gaseous Se(OH)(OtBu), name: (tert-butoxo)(hydroxo)selenium
functional: ωB97M-V//ωB97X-D3(BJ)
Se 4p character of the vertically ionized orbital: 81 %
O 2p character of the vertically ionized orbital: 12 %
r_rms of the orbital vacated on vertical ionisation: 1.6 Å